DFT results

According to BLYP, tetragonal BaTiO3 (biaxial ε∥ = +1%, (110) plane) (remark: doubtful: it relaxed to a cell whose proportions differ from the given one's by over 8%) has an elastic strain energy of 1.472 meV/atom and an average in-plane stress (tensile positive) of 1.831 GPa.
At the PBEsol level, Ta5Ti2Ru7 (space group P4/mmm, No. 123) (biaxial ε∥ = +0.75%, (001) plane) shows a lattice constant a of 3.067 Å, a c-axis lattice parameter of 22.58 Å, a density of 13.35 g/cm³, an average nearest-neighbor distance ⟨dNN⟩ of 2.678 Å, a min. Ta–1NN distance of 2.665 Å and a distance from Ta to its farthest first-shell neighbor of 3.346 Å.